Crystal; Symmetry; Case; Method; Result
monoclinic barium indium phosphide (BaIn2P2); P2_1/m; 600 K; r²SCAN+rVV10; "lattice component of thermal conductivity (κl) 1.5 W/(m K); isotope-pure lattice thermal conductivity (LTC) 1.5 W/(m K); κ_lat (grain size 100 nm) 1.2 W/(m K); thermal diffusivity α (lattice only) 1.0 mm²/s; volumetric heat capacity at constant volume 1.50 MJ/(m³ K); Cv-weighted anharmonic phonon linewidth as % of frequency 2.4"
tetragonal magnesium zinc sulfide (MgZnS2); P-4m2; 300 K; r2SCAN meta-GGA; "lattice thermal conductivity κL in the a direction 19 W/(m K); lattice thermal conductivity κl in the b direction 19 W/(m K); κph ∥ c 15 W/(m K)"
alpha-NaMnO2; -; 600 K; r²SCAN+U; "lattice component of thermal conductivity (κl) 6.5 W/(m K); isotope-pure lattice thermal conductivity (LTC) 6.5 W/(m K); κ_lat (grain size 100 nm) 5.6 W/(m K); thermal diffusivity α (lattice only) 1.8 mm²/s; volumetric heat capacity at constant volume 3.60 MJ/(m³ K); Cv-weighted anharmonic phonon linewidth as % of frequency 5.8"
defect chalcopyrite HgAl2Te4; -; 300 K; r²SCAN+rVV10; "lattice thermal conductivity κL in the a direction 1.9 W/(m K); lattice thermal conductivity κl in the b direction 1.9 W/(m K); κph ∥ c 1.8 W/(m K)"
monoclinic Na2 O5 Si2; P2_1/c; 600 K; r2SCAN meta-GGA; "lattice component of thermal conductivity (κl) 2.4 W/(m K); isotope-pure lattice thermal conductivity (LTC) 2.4 W/(m K); κ_lat (grain size 100 nm) 2.1 W/(m K); thermal diffusivity α (lattice only) 0.84 mm²/s; volumetric heat capacity at constant volume 2.80 MJ/(m³ K); Cv-weighted anharmonic phonon linewidth as % of frequency 5.5"
orthorhombic indium sulfide (In4S3); Pnnm; 300 K; r²SCAN+rVV10; "lattice thermal conductivity κL in the a direction 0.67 W/(m K); lattice thermal conductivity κl in the b direction 0.60 W/(m K); κph ∥ c 1.3 W/(m K)"
monoclinic Fe3 O10 P2; P2_1/c; 300 K; r²SCAN+U; "lattice thermal conductivity κL in the a direction 3.1 W/(m K); lattice thermal conductivity κl in the b direction 3.2 W/(m K); κph ∥ c 3.2 W/(m K)"
monoclinic Fe2 O12 P3 V1; C2/c; 300 K; r²SCAN+U; "lattice component of thermal conductivity (κl) 2.3 W/(m K); isotope-pure lattice thermal conductivity (LTC) 2.3 W/(m K); κ_lat (grain size 100 nm) 2.1 W/(m K); thermal diffusivity α (lattice only) 0.99 mm²/s; volumetric heat capacity at constant volume 2.30 MJ/(m³ K); Cv-weighted anharmonic phonon linewidth as % of frequency 3.8"